| formula | case | functional | remark | log10 of the first-order rate constant for reaction of the adsorbed species, in s⁻¹, at 250 °C |
|---|---|---|---|---|
| methylated amorphous SiO2 with 2.8 Si-CH3/nm² and 1.4 OH/nm² (model of SiOCH) | reaction C-H* + RuO4 → C-(RuO4·H)* at a full inhibitor layer of 1,3-dimethylimidazol-2-ylidene (bound by IMe + H* → C5H9N2*; 0.7 per nm²), 1.45 nm² supercell, gas pressure 10 Pa | transition-state theory on rev-vdW-DF2//r²SCAN+rVV10 | not checked against measurements; an unconfirmed saddle; one patch of a glass that a learned potential made; the slab may have a lower form; with estimated vibrations | 1.9 |